DFT results

harmonic transition-state theory on r²SCAN+rVV10//rev-vdW-DF2 run on the reaction CH3CH2I* → CH3CHI* + H* on Ir(111) precovered with 7.8 CO per nm², 1.03 nm² cell (remark: the same calculation in rev-vdW-DF2 missed its lab check on clean surfaces' barriers; the layer rearranges into a higher form than its reference, and a lower one may exist; the barrier may be too high, as the path starts above the reactants' lowest state) finished: log10 of the rate constant of the forward reaction in s⁻¹ at 200 °C = -2.2, log10 of the rate constant of the forward reaction in s⁻¹ at 300 °C = 0.4, log10 of the rate constant of the forward reaction in s⁻¹ at 400 °C = 2.2